{"compound": "Cu1 Pd4 Sb1", "space_group": "C2/m", "method": "r²SCAN", "mean Bader basin volume (Pd) [Å³]": 15.8, "mean Bader basin volume (Cu) [Å³]": 11.6, "mean Bader basin volume (Sb) [Å³]": 16.9}
{"compound": "Mg2 Mn1 O3", "space_group": "Immm", "method": "r2SCAN+U", "elastic constant (C44) [GPa]": 123, "elastic constant (C55) [GPa]": 82.8, "elastic constant (C66) [GPa]": 124}
{"compound": "C21H12ClN3O", "space_group": "P-1", "method": "r2SCAN+rVV10", "quadrupole coupling size (Cl) [MHz]": 68.2, "highest NQR line (Cl) [MHz]": 34.2}
{"compound": "Ni1 Rh1 V6", "space_group": "Pm-3", "method": "r²SCAN", "elastic constant (C11) [GPa]": 406, "elastic constant (C12) [GPa]": 132, "elastic constant (C44) [GPa]": 88.2}